Calculated properties

Ag5Sn [Cmmm], (100) surface, 4.2 Å film by r2SCAN meta-GGA => WF 4.12 eV
CsAg3F6 [P1], neutral silver vacancy (V(Ag)) (site 2 of 3), supercell size: 30 atoms, reference: pure elements by r2SCAN meta-GGA => defect formation enthalpy ΔHf 0.78 eV
GaAlS3 [P1], neutral Al vacancy (4-fold site), 30-atom cell by SCAN => total spin magnetic moment of the cell 1 μB, highest spin moment of any atom 0.385 μB
CoSn4 [I41/acd] by r2SCAN meta-GGA => average volume per atom 22.5 A^3/atom
InGa4Sb5 [Imm2] by MACE-MPA-0+D3(BJ) (machine-learned potential) => formation energy from the elements -0.09 eV/atom
LaPdBi2 [P4/nmm] by PET-OMat-S (machine-learned potential) => lowest ω_opt(Γ) (< 0 if imaginary) -26.13 cm-1
Ba3MgAg2 [P4/mmm] by DFT (PBEsol) => density of states within about 0.2 eV of the Fermi energy 1.052 states/eV per atom, Hill shear modulus 11.60 GPa, Hill-averaged Young's modulus 29.80 GPa, C11 36.57 GPa, C12 15.98 GPa, C13 17.83 GPa
B19 WIr [Pmma], (110) surface, 3.5 Å film by DFT (PBEsol) => WF 4.63 eV
Sc2NiAg [P4/mmm], neutral Ag-on-Sc antisite, 32-atom cell by r²SCAN+rVV10 => density of states within about 0.4 eV of the Fermi energy 0.670 states/eV per atom
Ba2LuBiO6 [C2/m], germanium dopant on a bismuth site (Ge(Bi)), 1 in every 4 substituted by HSE06 hybrid DFT => computed largest energy gap near the Fermi level 2.779 eV, computed highest occupied to lowest unoccupied eigenvalue gap 0.687 eV, total spin magnetic moment of the cell 1 μB, highest spin moment of any atom 0.248 μB
Mg2AgF5 [Cmcm], Br substituting for F (site 3 of 3), 1 in 30 by HSE06 hybrid DFT => computed largest energy gap near the Fermi level 3.874 eV, computed highest occupied to lowest unoccupied eigenvalue gap 3.874 eV
NbPd8 [I4/mmm], (100) surface, 4.1 Å film by r2SCAN meta-GGA => average nearest-neighbour interatomic distance 2.660 Å, slab thickness between the outermost nuclei 2.652 Å, minimum interatomic distance 2.591 Å
Sr4SSe3 [P2/c] by GW (G0W0 from r²SCAN) => computed largest energy gap near the Fermi level 3.538 eV, computed highest occupied to lowest unoccupied eigenvalue gap 3.538 eV
AgInHfS3 [Cmcm], (010) surface, 22.5 Å film by rMS-RPBEl (remark: doubtful: it includes the strain energy of another functional's geometry) => specific surface energy 0.26 J/m^2
TiIrSi [Pnma] by optB86b-vdW => density of states within about 0.4 eV of the Fermi energy 0.652 states/eV per atom
WPt6Cu5 [Cmmm] by EAM (force field) (remark: doubtful: it relaxed to a cell whose proportions differ from the given one's by over 8%) => incompressibility 200 GPa